DFT results

crystal; symmetry; method; result; experimental value
NiPt8Cu2; C2/m; r2SCAN; calculated bandgap energy 0.00 eV; -
triclinic Au2SCl2; No. 2; r2SCAN+rVV10; "distance to the convex hull 0.0 meV atom⁻¹; cohesive energy Ec 2.97 eV per atom; ρ 7.43 g cm⁻³; formation energy with SOC -0.300 eV per atom"; -
huntite-type YAB; -; r2SCAN shifted to the HSE06 gap; "refractive index extrapolated to infinite wavelength 1.71; high-frequency relative permittivity 2.94; refractive index n (λ = 589 nm) 1.73; long-wavelength birefringence 0.059; 589 nm birefringence 0.061; Vd 79"; refractive index 1.7553 (at 1064 nm, in the basal plane), size of the birefringence 0.068 (single crystal, at 1064 nm)
infinite-layer CaCuO2; -; r2SCAN; "me* in the ab plane 0.55 m₀; me* along c 3.8 m₀"; -
monoclinic Nb2WMo6; No. 12; r2SCAN; "average partial charge on niobium by Bader partitioning 0.64 e; average partial charge on tungsten by Bader partitioning -0.38 e; average partial charge on molybdenum by Bader partitioning -0.15 e"; -
orthorhombic TaAlB4; No. 71; r2SCAN; "imaginary part of the interband dielectric function at 3 eV 13; imaginary part of the interband dielectric function at 5 eV 12"; -
hexagonal ZrPd3Au3; No. 176; r2SCAN; "shortest Pd–Au bond length 2.78 Å; shortest Zr–Pd bond length 2.82 Å"; -
rhombohedral NaAlSbH; No. 166; r2SCAN; "electron effective mass for density of states calculations 1.3 m₀; effective density of states in the conduction band at room temperature 3.5e+19 cm⁻³; energy distance from the lowest conduction band to the next 0.10 eV; mh* 0.52 m₀; valence band DOS mass 1.9 m₀; effective valence band density of states (300 K) 6.7e+19 cm⁻³"; -
monoclinic Na3Ca2NbSe6; No. 12; r2SCAN+rVV10; "number of electrons in occupied 4d states per Nb atom 3.7; number of electrons in occupied 4p states per Se atom 5.0; Se 4p-band center vs. VBM (occupied states) -1.82 eV"; -
orthorhombic RbCaZnF6; No. 74; HSE06; calculated direct band gap 1.90 eV; -
tetragonal CaAl2SiO4(OH)4; No. 88; r2SCAN; "shear modulus G 64.8 GPa; Young's modulus of elasticity 161 GPa; Poisson's coefficient ν 0.24; ρ 2.98 g cm⁻³; B 102 GPa; universal anisotropy index (5G_V/GR + KV/KR − 6) 0.10"; density 2.97 g/cm³ (chantalite, calculated from X-ray cell)
orthorhombic Rb2KLiTe2; No. 72; r2SCAN+rVV10; "distance to the convex hull 51 meV atom⁻¹; cohesive energy Ec 2.72 eV per atom; ρ 3.43 g cm⁻³; formation energy with SOC -1.182 eV per atom"; -